First-principles data

Calculations on orthorhombic InGaAl3Sb5 in Imm2 with PBEsol yield a CBM effective mass of 0.06 m0.
Calculations on monoclinic Fe5Ni7 (100) in C2/m (5.3 Å thick film) with WC yield a density of states N(E) averaged over approximately EF ± 0.2 eV of 1.127 states/eV per atom, a spin polarisation near the Fermi level of -67.87 % and a maximum atom-resolved spin moment of 3.069 μB.
Calculations on monoclinic RbAgS3 (001) in C2/c (14.0 Å thick film) with rMS-RPBEl yield an electron affinity (EA) of 2.4 eV.
Calculations on monoclinic AgAlSTe in Cc with HSE06 yield a mean atomic volume of 26 Å3/atom.